r²SCAN+rVV10 run on otherwise H-terminated Si(110), band of the Si-H stretch of SiH bonded to three Si (3 modes per cell) at the reacting site before the step SiHCl3(g) → SiCl3* + H* (at two bonded surface atoms (bare Si and bare Si)), slab model with a cell area of 1.3 nm² (remark: not checked against measurements; this method's intensities are noisy on Si and Ge, and weak ones by twofold or more) finished: absolute IR intensity A per cell (E-field perpendicular to the surface) = 31 km/mol
r²SCAN+rVV10 run on low-cristobalite SiO2(101) (single-silanol coverage: 4.9 nm⁻²), band of the antisymmetric C-H stretch of CH3 bonded to N (the higher in wavenumber of 2 such; 6 modes per cell) at the reacting site after the step O-H* + SiMe2(NMe2)2 → O-SiMe(NMe2)2* + CH4, slab model with a cell area of 1.6 nm² (remark: not checked against measurements; the product may have lower forms) finished: absolute IR intensity A per cell (E-field perpendicular to the surface) = 31 km/mol